1. rhombohedral Rb₂K₂CdBi₂ intermetallic (No. 166): DFT (r2SCAN) hole effective mass mh* harmonically averaged over directions 1.292 m0